Calculated properties

DFT-PBEsol run on Be2Cd2Sn3PbAs8 in #5 finished: alloy formation enthalpy from the I-4 parent compounds BeCdSn2As4 and BeCdPb2As4 = -1.955 meV per atom
DFT-HSE06 run on Be2Cd2SnPb3As8 in C2 (remark: doubtful: it includes the strain energy of another functional's geometry) finished: alloy formation enthalpy from the I-4 parent compounds BeCdSn2As4 and BeCdPb2As4 = -1.732 meV per atom